DFT results

At the r2SCAN meta-GGA level, ScMnNi₄ in F4̄3m, #216 shows a magnetization M of 0.94 μB per atom. According to r2SCAN0, BaSr₂PbF₈ in I4/mmm, #139 has a magnetization M of 0.00 μB per atom.